First-principles data

formula & case & method & remark & initial-state Zn 1s binding-energy shift (relative to its element's mean in the defect-free film) [eV] & initial-state Zn 1s binding-energy shift (relative to the same atom without the defect) [eV] \\
\hline
amorphous InGaZnO$_4$ (a-InGaZnO$_4$) & Zn atom (neighbours O at 1.95, 1.97 and 2.00 Å; H at 1.63 Å; nearest metal Ga at 2.83 Å; 1.63 Å from the defect) at an O vacancy holding two H (charge 0; as two H on metals; the missing O was bonded to 1 In, 1 Ga and 1 Zn; nearest metals Ga at 1.8 Å, Zn at 2.2 Å, In at 2.3 Å, Zn at 2.8 Å and Ga at 3.6 Å) & r²SCAN & not checked against measurements; a learned potential made the glass; includes a lasting rearrangement of the glass; with the core hole its sign may differ & 0.57 & 0.12 \\